Calculated properties

When Ca3Cu4Si4 [Immm] is calculated with r²SCAN, the formation energy from the elements is -0.36 eV/atom.

We ran r²SCAN on Sc4ZnGa3 [Amm2] and found that its B_0 is 79 GPa.

We ran Boltzmann equation in the hybrid HSE06, with In's mass set to 45 on In₃N₂Sc₇ [I4/mmm, #139] (temperature: 300, mass of: In, mass: 45.0) and found that its average fractional linewidth Γ/ω at T = 300 K from the HSE06 phonon BTE with a fictitious mass for one atomic species is 0.62 %, its wave-like tunneling fraction of κ_L at 300 K from the HSE06 Boltzmann transport equation with one element's atomic mass altered is 1.26 %, its Γ_4ph/Γ_total of heat-carrying modes (300 K, BTE, HSE06, modified mass for one element) is 9.2 % and its κ_L-weighted median phonon MFP at 300 K (HSE06 BTE, one element's atomic mass modified) is 34.8 nm.

When CGeV₃ [Cmcm, #63] is calculated with phonons alone in r²SCAN, at 300 K, the electronic mean free path ℓ at T = 300 K from r²SCAN, with any spin–orbit coupling correction included is 3.1 nm and the ρ_ph(300 K) is 51.55 μΩ-cm.

We ran r²SCAN+U on CaMoO₃ [Pnma, #62] and found that its calculated smallest direct gap is 1.29 eV and its calculated E_g (with SOC) is 1.23 eV.

We ran r²SCAN+U on sodalite-type tetracalcium trialuminate and found that its shear modulus μ is 35 GPa and its Young's modulus E is 95 GPa.

We ran Boltzmann equation in r²SCAN+rVV10, with Cd's mass set to 200.6 on Hg2CdTe3 [Cc] (temperature: 300, mass of: Cd, mass: 200.6) and found that its mean fractional linewidth ⟨Γ/ω⟩ at T = 300 K from the phonon BTE (r2SCAN, one element assigned a different mass) is 5.80 %, its r2SCAN BTE 4ph share of heat-carrying phonon scattering at T = 300 K with mass substitution on one element is 49.9 % and its phonon mean free path at 50% cumulative lattice thermal conductivity at 300 K (BTE, r2SCAN, one element's mass changed) is 9.7 nm.

When Ti2SnO6 [P42/mnm] (no spin) is calculated with r²SCAN, the cell volume per atom is 11.0 A^3/atom.

When Ga₂MoTi₃ [Cmmm, #65] is calculated with r²SCAN, the theoretical density is 6.73 g/cc, the ΔE vs. competing phases is -28 meV atom⁻¹, the cohesive energy of the solid is 4.71 eV/atom and the DOS at E_F is 0.29 per eV per atom.

We ran AMSET without the carriers' screening of phonons (r²SCAN's bands fitted to HSE06's, with spin-orbit coupling) on AsIn₃Se₄Zn [P1, #1] and found that its polar optical phonon (POP) fraction of intrinsic electron scattering at 600 K is 97 %, its AMSET peak σS² along the most favourable axis divided by σS² along the least favourable axis at equal n-type doping and 600 K is 1.1, its AMSET power factor at 600 K and optimal electron doping along the most favourable axis is 5.1 μW/(cm K²), its σ (AMSET, n_e = 10¹⁹ cm⁻³, T = 600 K) is 202 S/cm and its AMSET-calculated mobility at 600 K for an electron concentration of 10¹⁹ cm⁻³ is 126 cm2/V·s.

We ran r²SCAN, for the best-conducting or the mean polarisation on TiCrAs [P-62m] (remark: above a zero of ε1 at 0.54 eV that is too damped to count) and found that its first plasmon energy E_p (best-conducting or mean polarisation) is 20.65 eV.

We ran HSE06 on Ca₂Lu₆O₁₂Sr [P6̄, #174] and found that its calculated smallest direct gap is 4.65 eV.

We ran r²SCAN on Fe4CoAl5 [P4/mmm] and found that its largest site-resolved magnetic moment is 2.47 μB, its magnetic polarization J is 0.00 T, its abs(P(E_F)) is 0.00 % and its ferromagnetic stabilization energy relative to the lowest competing magnetic order is -59 meV per magnetic atom.

When LaMnOSb [P4/nmm, #129] is calculated with r²SCAN, the cell volume per atom is 21.7 A^3/atom.

We ran r²SCAN+U on Mg₃O₄V [P2/c, #13] and found that its formation energy from the elements is -2.81 eV/atom.

When boron triiodide [P6₃/m, #176] is calculated with rev-vdW-DF2, the theoretical density is 4.31 g/cc. Measurements on it find a density of 3.96 g/cm³ (298 K).

When F₆GaNaSr [P2₁2₁2₁, #19] is calculated with r²SCAN, the theoretical density is 3.86 g/cc, the ΔE vs. competing phases is -3 meV atom⁻¹ and the cohesive energy of the solid is 4.64 eV/atom.

When KLiO [Cmce, #64] (temperature: 300, bands: hse06, carriers: electrons, doping: 19) is calculated with r²SCAN's bands fitted to HSE06's (without spin-orbit coupling), the HSE06 bandgap used in the calculation is 4.13 eV.

When Y2CTe [P63/mmc] is calculated with r²SCAN+rVV10, the Λ_50 at 300 K (phonon BTE, r2SCAN) is 17.4 nm and the fractional four-phonon contribution to the inverse lifetime of heat-carrying phonons at 300 K from Boltzmann transport theory at the r2SCAN level is 5.9 %.

When Ga₂Mg₂Te₅ [P3̄m1, #164] is calculated with ensemble Monte Carlo (on r²SCAN's valleys corrected by HSE06), the electron drift velocity under an applied field of 100 kV/cm is 0.81 10⁷ cm/s.

When the (100) surface of Ti6Ga2O [Fm-3m] is calculated with r²SCAN (remark: may be polar), the surface energy γ is 1.94 J m⁻².

When Al₂Mg₃Se₆ [R3̄m, #166] is calculated with r²SCAN+rVV10, the magnetization M is 0.00 μ_B/atom.

We ran r²SCAN+rVV10 on In3TeSe3 [C2/m] and found that its cell volume per atom is 28.0 A^3/atom.

We ran HSE06 on CuHgSe₂ [I4̄2d, #122] and found that its largest site-resolved magnetic moment is 0.12 μB and its magnetic polarization J is 0.05 T.